Calculated properties

Compound  Case  Functional  Remark  Thermodynamic transition level ε(-1/-2) relative to the 4H-SiC valence band maximum [eV]
Sb on the Si site of a Si dangling bond with back bonds to two C and one N, near the interface of nitrided SiO2 on (11-20) 4H-SiC  0.7 Å on the 4H-SiC side of interface 1  HISS  one site in one model; one charge is only metastable; its depth differs with its charge; the same calculation in HSE06 missed its lab check  4.42